First-principles data

Formula	Case	Theory	Remark	Result
Ti(CH3)Cl(a) → TiCl(a) + CH3(a), TiN(100), N/Ti termination	-	rev-vdW-DF2	-	length of the breaking Ti-C bond in the transition state 4.05 angstrom; magnitude of the imaginary vibrational wavenumber at the saddle point, slab kept rigid 41 cm⁻¹; net adsorbate charge at the transition state from Bader analysis -0.24 e; ΔE_ZPE‡ for the forward reaction -0.01 eV
OH-terminated amorphous Al2O3 (7.2 OH nm⁻²)	W(CO)6 adsorbed on a full inhibitor layer of aniline (bound by aniline + OH* → C6H6N* + H2O; 4.5 per nm²), 1.11 nm² cell	r2SCAN+rVV10	not checked against measurements; one patch of a glass that a learned potential made; the slab has a lower form	adsorption energy of the intact molecule, negative when bound -0.35 eV
the reaction SiCl2N(C(CH3)(NCH3))(CH3)* → SiClN(C(CH3)(NCH3))(CH3)* + Cl* on Si-terminated IrSi(011) (axes b < a < c)	-	harmonic transition-state theory on rev-vdW-DF2	this method missed its lab check on barriers	200 °C forward rate constant, log10(k/s⁻¹) 12.1; 300 °C forward rate constant, log10(k/s⁻¹) 12.1; 400 °C forward rate constant, log10(k/s⁻¹) 12.2; log10(k_rev/s⁻¹) at 300 °C, per site at unit coverages 5.6
amorphous In-Ga-Zn-O (In:Ga:Zn = 1:1:4)	Zn atom (bonded to 4 O; 3.98 Å from the defect) at interstitial H (charge -1; as H on metal; nearest metals Zn at 1.7 Å, Zn at 1.8 Å, Zn at 2.4 Å, Zn at 2.6 Å and Zn at 2.6 Å)	r²SCAN	not checked against measurements; a learned potential made the glass; usually not the lowest form at this charge; without the cell's charged background, about 0.2 eV higher per unit of positive charge; with the core hole its sign may differ	Zn 1s binding energy shift without final-state effects, relative to the Zn average in the defect-free film 0.12 eV; initial-state contribution to the Zn 1s binding energy shift, referenced to the same atom with no defect present -0.19 eV
amorphous In-Ga-Zn-O (In:Ga:Zn = 5:1:3)	O atom (bonded to 1 In, 1 Ga and 1 Zn at 1.77 to 2.09 Å), defect-free, quenched sample 2	r²SCAN	such values missed their lab check; a learned potential made the glass	¹⁷O quadrupolar coupling constant C_Q 4.65 MHz; asymmetry parameter of the nuclear quadrupole interaction 0.43
unsupported 6-cation-layer Hf0.5Zr0.5O2 (001) slab cleaved from the tetragonal P42/nmc phase	indexed on a 3.6 × 3.6 × 5.2 Å cell, Hf and Zr in alternate planes, with 2 H2O taken up on each face per 26 Å² cell	one-shot HSE06 on r2SCAN+rVV10 orbitals and geometries	this method missed its lab check; it may have no barrier to the lower form; sensitive to the arrangement of H; only metastable; the k-mesh can miss a band edge	E_vac − E_VBM(bulk) averaged over both surfaces 7.31 eV
WOCl4 adsorbed on Si0.5Ge0.5(100)-(2×1), with one H on each dimer atom	coverage 0.82 per nm², intact	RPBE-D3//r2SCAN+rVV10	not checked against measurements; the gap nearly closes, so it's sensitive to the cell and method; one random arrangement of the alloy	adsorbate binding energy Eb (more negative = stronger binding) -0.74 eV
Tc–In pair (neutral atoms, isolated)	lowest electronic state found, spin-unrestricted	scalar-relativistic r2SCAN	-	number of spin-up minus spin-down electrons with the atoms 1.4 Å apart 0.00; number of spin-up minus spin-down electrons with the atoms 1.5 Å apart 2; number of spin-up minus spin-down electrons with the atoms 1.6 Å apart 2; number of spin-up minus spin-down electrons with the atoms 1.8 Å apart 4; number of spin-up minus spin-down electrons with the atoms 2 Å apart 4